We ran rev-vdW-DF2 on Al₃B₅N₈ (No. 25) (P = 3 GPa) and found that its cell volume per atom is 10 Å^3/atom.